Simulation summary

r2SCAN+rVV10 run on I on Se's site in free-standing monolayer InSe (remark: depends on the cell's size; not checked against measurements) finished: neutral defect formation energy (solid iodine and solid selenium references) = 1.65 eV
rev-vdW-DF2 run on Nb_Mo in free-standing monolayer 2H-MoS2 (remark: not checked against measurements) finished: formation energy of the neutral defect, referenced to bcc Nb and bcc Mo = -0.22 eV
r2SCAN+rVV10 run on Ge_N defect in a freestanding h-BN monolayer (remark: depends on the cell's size; not checked against measurements) finished: formation energy when neutral (from diamond-structure Ge and N2 gas) = 7.94 eV
r2SCAN+rVV10 run on C atom at an interstitial site inside a suspended 2H-WS2 monolayer (remark: the same atoms are lower as another defect; not checked against measurements) finished: formation energy when neutral (from graphite) = 5.04 eV
HSE06 hybrid DFT run on Pt adatom on a freestanding 2H-WSe2 monolayer (remark: a hybrid suits the metal reservoir poorly; not checked against measurements) finished: neutral defect formation energy referenced to fcc Pt = 2.92 eV
HSE06 hybrid DFT run on Re on Mo's site in free-standing monolayer 2H-MoTe2 (remark: a hybrid suits the metal reservoir poorly; a lower bound, as the guest's own compounds aren't counted; not checked against measurements) finished: formation energy E_f of the neutral defect in the Mo-rich limit, relative to hcp Re = 1.36 eV, formation energy E_f of the neutral defect in the Te-rich limit, relative to hcp Re = 0.36 eV
r2SCAN+rVV10 run on substitutional defect Re_Zr in an unsupported 1T-ZrS2 sheet one monolayer thick (remark: a lower bound, as the guest's own compounds aren't counted; not checked against measurements) finished: formation energy E_f of the neutral defect in the Zr-rich limit, relative to hcp Re = 4.96 eV, formation energy E_f of the neutral defect in the S-rich limit, relative to hcp Re = -0.23 eV
HSE06 hybrid DFT run on P_Se in free-standing monolayer 2H-MoSe2 (remark: not checked against measurements) finished: formation energy when neutral (from black P and solid Se) = 1.56 eV
rev-vdW-DF2 run on substitutional defect O_Se in an unsupported 1T-SnSe2 sheet one monolayer thick (remark: not checked against measurements) finished: uncharged-defect formation energy (μ from O2 gas and solid Se) = -1.45 eV
HSE06 hybrid DFT run on substitutional defect Be_Sn in an unsupported 1T-SnS2 sheet one monolayer thick (remark: not checked against measurements) finished: formation energy when neutral (from hcp Be and α-Sn) = 0.94 eV